DFT results

Q: What does r2SCAN+rVV10 give for non-crystalline Zr0.36Si0.35Hf0.23Ti0.06O2 (remark: a learned potential made the glass)?
A: The density is 5.048 g/cm^3, the E is 105 GPa, the ⟨CN_cation⟩ is 5.38, the average nearest-neighbor bond length is 1.975 Å and the formation energy is -3.37 eV per atom.

Q: What does r²SCAN give for non-crystalline Se37Si34Te29 (remark: a learned potential made the glass)?
A: The ε(0) is 7.82.

Q: What does r²SCAN give for non-crystalline Si0.59Ta0.3La0.11OxNy (N/(N+O) = 0.19) (remark: a learned potential made the glass)?
A: The theoretical Eg (with band tails) is 2.97 eV.

Q: What does r2SCAN with HSE06's shift give for non-crystalline Si0.5B0.25Ti0.25O1.875 (remark: a learned potential made the glass)?
A: The theoretical Tauc gap is 4.81 eV and the refractive index at 633 nm is 1.635.

Q: What does r2SCAN with HSE06's shift give for non-crystalline Si0.89Sr0.11O1.89 (remark: a learned potential made the glass)?
A: The theoretical Tauc gap is 7.08 eV and the refractive index at 633 nm is 1.501.

Q: What does r2SCAN with HSE06's shift give for amorphous Al37Zr35La28 oxynitride with 49% N (remark: a learned potential made the glass)?
A: The theoretical Tauc gap is 3.32 eV and the refractive index at 633 nm is 2.309.

Task: estimate the r2SCAN+rVV10 result for non-crystalline In0.56Zn0.35Sn0.09O1.37 (remark: a learned potential made the glass).
Answer: density 6.574 g/cm^3, E 111 GPa, ⟨CN_cation⟩ 5.26, average nearest-neighbor bond length 2.108 Å and formation energy -1.71 eV per atom

Task: estimate the r2SCAN+rVV10 result for non-crystalline B0.39Si0.37N0.24 (2.796 g/cm3) (remark: a learned potential made the glass).
Answer: E 231 GPa, average coordination number 4.25, average nearest-neighbor bond length 1.871 Å, formation energy -0.205 eV per atom and scalar pressure 5.5 GPa

Q: What does r2SCAN with HSE06's shift give for non-crystalline As18Ge44Se38 (remark: a learned potential made the glass; this method failed a lab check: Tauc gap, between like materials)?
A: The theoretical Tauc gap is 0.671 eV.

Q: What does r²SCAN give for non-crystalline Ge36Se27Te37 (remark: a learned potential made the glass)?
A: The ε(0) is 17.5.

Q: What does r²SCAN give for non-crystalline Al0.39Ba0.25Zr0.2Si0.16O1.555 (remark: a learned potential made the glass)?
A: The ε(0) is 13.4.

Task: estimate the a learned potential result for non-crystalline Sb24Se56.2Te19.8.
Answer: density 5.227 g/cm^3 and number of atoms per unit volume 31.85 atoms/nm³

Q: What does r²SCAN give for non-crystalline SiOxNy (N/(N+O) = 0.81) (remark: a learned potential made the glass)?
A: The ε(0) is 7.90.

Q: What does r2SCAN with HSE06's shift give for non-crystalline Ta0.59Bi0.41O2.09 (remark: a learned potential made the glass)?
A: The theoretical Tauc gap is 4.00 eV and the refractive index at 633 nm is 2.276.

Task: estimate the r2SCAN with HSE06's shift result for amorphous Ta63La27Si10 oxide (remark: a learned potential made the glass).
Answer: theoretical Tauc gap 4.89 eV and refractive index at 633 nm 2.019

Task: estimate the r2SCAN with HSE06's shift result for non-crystalline Al0.62Zr0.21La0.17O1.605 (remark: a learned potential made the glass).
Answer: theoretical Tauc gap 5.63 eV and refractive index at 633 nm 1.865